Computed values

Formula  Space group  System  Functional  Remark  Result
CsErS2  P63/mmc  -  r2SCAN+rVV10  -  G-modulus 30 GPa; Young's modulus E 74 GPa
Cs₂KYH₆  Fm3̄m  -  PBE0  -  theoretical bandgap energy 4.63 eV
Hg₃Cd₄O₆(OH)Cl  P2₁/c  -  HSE06  -  theoretical bandgap energy 2.24 eV
HfFeCo  Imma  (211) facet  r2SCAN  -  WF 4.03 eV
TlGaO3  Pnma  -  HSE06  -  theoretical bandgap energy 1.68 eV
LiPd₂ScTe₂  R3̄m  -  r2SCAN+rVV10  -  formation energy from the elements -0.92 eV atom⁻¹
K₂Ag₈MnAl₅F₂₈  P4/m  -  r2SCAN+rVV10  the magnetic order is undecided  total magnetic moment per atom 0.09 Bohr magnetons per atom
Cs₄Ga₃BTe₈  Cc  -  r2SCAN+rVV10  -  ρ 4.93 g/cm^3; E_hull (compound itself excluded from the hull) 55 meV per atom; cohesive energy (E_coh) 3.17 eV atom⁻¹
G-phase Sc₆Ni₁₆Si₇  -  -  r2SCAN  -  ρ 6.38 g/cm^3; E_hull (compound itself excluded from the hull) -51 meV per atom; cohesive energy (E_coh) 5.29 eV atom⁻¹; electronic DOS g(EF) 0.66 per eV per atom
Sc2Hf4TiTaN10  Cm  -  r2SCAN  -  V/N 11.4 Å³/atom
Ba₈ScHf₃Ta₄O₂₄  Pm3̄m  -  r2SCAN  -  G-modulus 99 GPa; Young's modulus E 250 GPa
La₅Cu₃GaSi₄BrF  R3m  -  r2SCAN+rVV10  -  E_hull (compound itself excluded from the hull) 34 meV per atom; cohesive energy (E_coh) 5.06 eV atom⁻¹; electronic DOS g(EF) 0.49 per eV per atom